Calculated properties

Calculations on BaSr2Mg3O6 (C2) (+3% shear strain between [100] and [010]) with HSE12s yield a calculated minimum direct band gap of 5.051 eV and a reciprocal of the direction-averaged inverse hole effective mass of 2.820 m_e.